HSEsol gives BeIn₁₅As₁₅Se in R3m, No. 160 a formation energy of -0.35 eV atom⁻¹.

r2SCAN meta-GGA predicts that BaPd2Sn in Pmmn has a density of 7.49 g cm⁻³, an energy relative to competing phases of -34 meV per atom, an E_coh of 4.13 eV atom⁻¹ and a DOS at the Fermi level of 0.61 per eV per atom.

HSE06+D3 predicts that CsBe₂Al₂SbTe₄ in C222, No. 21 has a computed band gap Eg of 0.00 eV.

r²SCAN+rVV10 gives NaAlSnP2 in R3m a computed band gap Eg of 1.35 eV.

r2SCAN meta-GGA predicts that Li2Mg3SnP4 in I-42m has a bulk modulus K of 58 GPa.

r²SCAN+rVV10 gives Na₂Zn₂Al₇P₉ in P3m1, No. 156 a density of 2.67 g cm⁻³, an energy relative to competing phases of 22 meV per atom and an E_coh of 3.85 eV atom⁻¹.

r2SCAN meta-GGA gives CoOsAl₂ in Fm3̄m, No. 225 a maximum magnetic moment on an individual atom of 0.67 μ_B, a saturation magnetisation μ_0M_s of 0.00 T, an abs((N_↑ − N_↓)/(N_↑ + N_↓)) at EF of 0.00 % and an energy change from FM to the most stable non-FM ordering of -12 meV per magnetic atom.

HSE06 hybrid DFT predicts that Ag₃O in P3̄1m, No. 162 has a computed band gap Eg of 0.00 eV.

r2SCAN meta-GGA gives TlAgMgCdSe₄ in Pc, No. 7 a volume per atom of 28.4 Å^3/atom.

r2SCAN meta-GGA predicts that La3CdAlS7 in P63 has a formation energy of -1.99 eV atom⁻¹.

r²SCAN+rVV10 gives ZnIn3As3Se in R3m an elastic shear modulus of 28 GPa and a Young's modulus (Y) of 73 GPa.

r2SCAN meta-GGA gives LiSc₂Ti₂N₅ in P4₁, No. 76 a density of 4.25 g cm⁻³, an energy relative to competing phases of 19 meV per atom and an E_coh of 6.12 eV atom⁻¹.

HSE06 hybrid DFT gives LiLa3SnTe3 in Pm-3m a computed band gap Eg of 0.00 eV.

r2SCAN meta-GGA gives a (100) slab of Ti₂MnFe in Fm3̄m, No. 225 a surface formation energy of 1.94 J/m^2.

r2SCAN meta-GGA gives a (110) slab of RuNbO₄ in P2₁/c, No. 14 a surface formation energy of 1.36 J/m^2.

HSE06 hybrid DFT gives LaBiW2O9 in C2/c a computed band gap Eg of 5.23 eV.